| crystal | symmetry | case | method | remark | result |
|---|---|---|---|---|---|
| zinc-blende GaAs | F-43m | Mo migration by the interstitial mechanism, path: the lowest for long-range travel, charge +2 | PBEsol | a change of spin could lower the barrier | migration barrier 1.55 eV |
| the aqueous equilibrium [Hg(C2H8N2)(H2O)3]²⁺ + C2H8N2 ⇌ [Hg(C2H8N2)2]²⁺ + 3 H2O | - | ligand, in any protonation state: ethylenediamine | PBE0-D3(BJ)/SMD//B3LYP-D4 with no outer waters | the same calculation in ωB97M-V/SMD missed its lab check; the method's mean absolute error on like measurements is 10.0 log units | common logarithm of the equilibrium binding constant at 25 °C 18.9 |
| TiTaN2 | I41/amd | F trapped at a vacancy of Ti, F next to 6 N and 2 Ta and 1 Ti, including the vacancy's formation, F taken from F2 gas, removed Ti referred to the pure element | r2SCAN | not checked against measurements; the real crystal is probably full of vacancies, unlike this ideal one | E_sol (no ZPE) 0.56 eV; ZPE-corrected solution energy 0.60 eV |
| thermal ALD of NiSi on Ni/Si-terminated NiSi(010) (axes b < a < c) from Ni(CO)4, then SiH4 | - | doses: 10 Pa for 2 s then 100 Pa for 10 s, with 5 s purges | a mean-field microkinetic model on r2SCAN+rVV10//rev-vdW-DF2 (worse than guessing on published processes) | this model missed its lab check; growth from the precursor alone may be false; the model has no sink for the precursor's carbon, so any that stays limits growth; saturation is unsure, as dense layers rebuild the surface; unlimited, CVD-like growth from an endless supply of gas, off the film's composition, with solid C favoured; the amount may depend on the film's assumed reach | net Ni growth per cycle at 100 °C 46 atoms/nm²; net Si growth per cycle at 100 °C 91 atoms/nm² |
| Y adatom on free-standing 1L 1H-MoTe2 with one top-face Te atom exchanged for O | - | - | RPBE on r2SCAN+rVV10 geometries | the same calculation in r2SCAN+rVV10 missed its lab check | saddle-point energy for permeation relative to the free atom -0.98 eV; energy difference between the penetration transition state and an adatom on the pristine sheet, positive if the transition state is higher 0.33 eV |
| thermal ALD of Ni on an Ni(111) substrate with sequential NiCp2 and O3 exposures, NiCp2 first | - | doses: 10 Pa for 2 s then 100 Pa for 10 s, with 5 s purges | a mean-field microkinetic model on rev-vdW-DF2 (worse than guessing on published processes) | this model missed its lab check; the growth of metal is probably false, as such processes give oxides; may miss an oxide, with no Hubbard U; the model has no sink for the precursor's carbon, so any that stays limits growth; saturation is unsure, as dense layers rebuild the surface; no growth of Ni, with solid C favoured; that may be false, as this functional puts deposition too far uphill; a gap in growth may be false, as a full layer can jam in the model | net Ni growth per cycle at 100 °C 0.00 atoms/nm²; net Ni growth per cycle at 200 °C 0.00 atoms/nm² |
| m-Hf0.5Zr0.5O2 (001) slab in vacuum (P21/c, 6 cation layers) | - | Hf and Zr planes in alternation, 2×1 cell, bare slab, 2 Lu substituted for Hf and 1 O vacancy per 53 Å² cell, dopants at mid-thickness | r2SCAN+rVV10 | not checked against measurements; its sign can depend on which middle layer the dopants took | change in vacuum level difference upon doping (initially higher-E_vac face minus initially lower-E_vac face) 0.16 eV |
| α-cristobalite SiO2(101) with 4.9 single silanols per nm² | - | band of the Mg-O stretch of OH2 bonded to Mg (one mode per cell) at the reacting site before the step Mg-O-H* + Hf(NMe2)4 → Mg-O-Hf(NMe2)3* + HNMe2 (earlier: MgCp2 binds at O-H and loses Cp as CpH, then H2O replaces the grafted group's Cp with OH, releasing CpH), 1.6 nm² cell | PBEsol | not checked against measurements; other bonds also changed, which the equation doesn't show; less sure, as it couples to atoms that were held | surface-normal component of the infrared intensity per cell 22 km/mol |
| gaseous n-C3F7 | - | name: heptafluoropropyl radical | binary-encounter-Bethe (BEB) theory on G0W0 levels//ωB97X-D3(BJ) | not checked against measurements | total EI cross section (100 eV) 12.2 Å²; total EI cross section (200 eV) 11.5 Å²; total EI cross section (500 eV) 7.70 Å²; total EI cross section (1000 eV) 4.94 Å² |
| N dangling bond bonded to two Si and one Ga, close to the interface of Si3N4 on polar GaN faces | - | 1.3 Å from the Ga-face GaN (0001) interface (interface 1) into the amorphous Si3N4 | r2SCAN | one site in one model; one charge is only metastable; the glass itself may hold the carrier; the carrier is trapped on other atoms nearby; involves a charge at which the stack's own anions bond to each other; the same calculation in HSE06 missed its lab check | thermodynamic charge-state transition energy (+1/0) from the valence band top of GaN 0.27 eV |
| H-covered Ge(111) | - | reaction Ge2H6(g) + H* → GeH3* + GeH4(g) (exchange with a surface group; the molecule's Ge atom gives one of its own H atoms to the leaving group, and takes the surface's) at a surface Ge atom, 1.25 nm² cell | transition-state theory on ωB97M-V//r2SCAN+rVV10 | not checked against measurements | log10(rate/s⁻¹) per free site from the gas at 1 Torr, 300 °C -9.2; log10(rate/s⁻¹) per free site from the gas at 1 Torr, 400 °C -7.3; log10(rate/s⁻¹) per free site from the gas at 1 Torr, 500 °C -5.9; base-10 logarithm of the rate constant (s⁻¹) at 300 °C, with the adsorbed state as the initial state -0.9; base-10 logarithm of the rate constant (s⁻¹) at 400 °C, with the adsorbed state as the initial state 1.2; base-10 logarithm of the rate constant (s⁻¹) at 500 °C, with the adsorbed state as the initial state 2.8 |
| amorphous InGaZnO4 slab bearing 6.9 OH per square nanometer of surface | - | band of the O-H stretch of weakly hydrogen-bonded OH bonded to Ga and In (one mode per cell) at the reacting site before the step O-Si(SiCl3)Cl2* + H2O → O-Si(SiCl3)Cl(OH)* + HCl (earlier: Si2Cl6 binds at O-H and loses Cl as HCl; SiCl3 = trichlorosilyl), 1.2 nm² supercell | r2SCAN+rVV10 | one small patch, and a learned potential made the glass | average interatomic distance in the bonds that stretch 0.967 Å; bond-projected interatomic force constant in Cartesian coordinates 47.2 eV/Å²; d(H···Cl) 2.52 Å |
| Ru(CH2CHCHCH2)(CO)3 adsorbed on Ru(0001) precovered with 1.9 CH2CHCHCH2 per nm² | - | 1.59 nm² cell | rev-vdW-DF2 | a ligand is bound by another atom than usual | shortest bond from adsorbate Ru to surface Ru 2.55 Å; shortest C-Ru distance (adsorbate C, surface Ru) 1.93 Å; shortest H-Ru distance (adsorbate H, surface Ru) 1.99 Å; r_max(Ru–C), adsorbate-internal bonds 2.38 Å; maximum C-C bond length within the adsorbate 1.46 Å; C–H bond length in the adsorbate 1.14 Å |
| polar orthorhombic (Pca21) ZrO2 with Si on 3.12% of the cation sites and Ti on 3.12% of the cation sites | - | stress-free, one quasi-random Zr30SiTiO64 cell, uniform polarization reversal with oxygen crossing the cation planes, through Pbcm | HSE06 on r2SCAN+rVV10 geometries | not checked against measurements; the polar phase is strongly distorted | energy barrier to polarisation reversal, ΔEb 168.2 meV per formula unit |
| MgO (magnesia) | - | complex formed by a Li atom occupying a Mg lattice site and a Sc atom occupying a Mg lattice site, charge +1, spin 1/2, about Cs symmetry, nucleus: Sc with 6 O at 2.06 to 2.13 Å, part of the defect, 3.6 Å from the atom with the most spin | r2SCAN on HSE06 geometries | HSE06, which gave the structure, may spread the hole too far | integrated spin magnetization in the atom's Voronoi volume -0.001 electrons |
| 4H-carborundum | - | complex formed by a P atom occupying a C lattice site and a Sc atom occupying a Si lattice site, 4H structure, net charge 0, at the C position with 4 Si atoms 1.89 Å away and the Si position with 4 C atoms 1.88 to 1.89 Å away | r2SCAN | such values missed their lab check | initial-state chemical shift of the C 1s binding energy with respect to the defect-free host, averaged over 2 atoms located 4.9 Å from the center of the defect -0.23 eV; initial-state Si 2p core-level binding energy shift relative to the pristine crystal for an atom 5.5 Å from the defect center 0.32 eV |
| IrO2 (iridium dioxide) | P4_2/mnm | Mo diffusing by the vacancy mechanism, at an Ir lattice site with a paired Ir vacancy, rich limits bounded by the pure elements or by spontaneously forming vacancies, no competing compounds included | RPBE on r2SCAN geometries | the same calculation in r2SCAN missed its lab check; a lower path may be missing; diffusion in real samples may be far faster | activation energy of diffusion with equilibrium vacancies, Ir-rich 5.50 eV; activation energy of diffusion with equilibrium vacancies, O-rich 3.68 eV |
| Si vacancy near the Si3N4/Si(111) interface | - | 4.6 Å on the Si side of interface 1, site bonded to 4 Si atoms | HSE06 | one site in one model; one charge is only metastable; a nearby site is lower; a lower state of another sort isn't counted; not converged with the cell's size; this method missed its lab check | -1/-2 CTL with respect to the VBM of Si 1.30 eV; distance of the (-1/-2) trap level below EC of Si -0.17 eV; (-1/-2) charge transition level above the VBM of amorphous Si3N4 2.75 eV; conduction band minimum of amorphous Si3N4 minus the (-1/-2) charge transition level 1.69 eV |
| bare Rh(111) | - | band of the Al-Cl stretch of Cl bonded to Al (one mode per cell) at the reacting site after the step AlCl3 → AlCl2* + Cl*, 1.0 nm² cell | PBEsol | such values missed their lab check in r2SCAN+rVV10; the product may have lower forms | ω_harm 546 1/cm |
| aqueous oxidation of the Ge-Ge bond of GeH-Ge at a corner of a ten-atom cage cut from germanium and capped with H, as on a (111) face (a cluster model of germanium) by HO2⁻ | - | with 3 extra water molecules treated explicitly, 1 mol L⁻¹ etchant, oxidation via a multistep mechanism | PBE0-D3(BJ)/SMD//B3LYP-D4 | this method missed its lab check; no saddle was found, so a constrained structure stands in for it; in ωB97M-V/SMD it lies below a neighboring minimum, so is no barrier from that side | activation free energy from the separated reactants to the first transition state (Ge–O bond formation) at 25 °C 100.2 kJ mol⁻¹ |
| zinc-blende Si0.5Ge0.5 | - | Se atom occupying a Si lattice site, an ordered alloy, charge +1, spin 1/2, about Td symmetry, nucleus: Ge with 4 Si at 2.40 Å, 7.69 Å from the atom with the most spin, mean of 12 alike | HSE06 | - | integrated spin magnetization in the atom's Voronoi volume 0.003 electrons; site-projected net spin of p character (PAW sphere) 0.001 electrons |
| aqueous [Zn(C6H15NO3)(H2O)2]²⁺ | - | distorted octahedral, singlet, ligand bound by 3 alcohol OH and 1 amine N, protonated at coordinated alcohol O ×3; ligand, in any protonation state: triethanolamine | B3LYP-D4/C-PCM with no outer waters | - | zinc–amine nitrogen bond length 2.148 Å; shortest bond length from Zn to the ligand's alcohol OH 2.150 Å; longest bond length from Zn to the ligand's alcohol OH 2.167 Å; shortest Zn–O(water) distance 2.074 Å; maximum Zn–O distance to coordinated water 2.131 Å |
| clean (0001) surface of β-Si3N4 | - | B atom (in BF2; bonded to 2 F, and to N of the surface) of reacted BF3 (split into BF2 (on N and Si) and F (on Si)), adsorbed at a surface density of 0.67 × 10¹⁴ per cm² | r2SCAN on r2SCAN+rVV10 geometries | the surface is metastable, as it has a lower form; other products may be lower; less sure, as electrons probably drifted into a level that the hole pulls down | Bader atomic charge q(B) in the core-hole final state, hole charge counted 1.85 e; increase in the adsorbate's Bader electron population with the core hole (an overestimate of the charge transfer) 1.06 |
| antipolar Pbca-Hf0.5Zr0.5O2 with 6.25% of the host cations replaced by lutetium and 1.56% of the oxygen sites left vacant to compensate | - | film constrained in plane to the (001) net of the polar phase, biaxially strained by +2%, own lowest-energy orientation, alloy modeled by one Hf15Zr15Lu2O63 SQS | HSE06 on r2SCAN+rVV10 geometries | not checked against measurements | highest occupied electronic level measured from that of the polar Pca2_1 film, with energies lined up at the anions -0.06 eV; conduction-band offset relative to the polar Pca21 film (anion-aligned) 0.11 eV |